{"compound": "Ta3B8", "space_group": "Fmmm, no. 69", "method": "isotropic Eliashberg theory in r²SCAN", "superconducting transition temperature from isotropic Eliashberg theory [K]": 0.0}
{"compound": "Sn2Au", "space_group": "P-3m1, no. 164", "method": "r²SCAN+rVV10", "magnetization M [μB/atom]": 0.00}
{"compound": "Al2Ca3Ge3O12", "space_group": "C2, no. 5", "method": "r²SCAN, without spin-orbit coupling, over all directions", "electron band mass [m_0]": 0.43}
{"compound": "Cs2NbO2F5(100) slab", "space_group": "Fmm2, no. 42", "method": "r²SCAN+rVV10", "surface energy γ [J/m^2]": 0.09}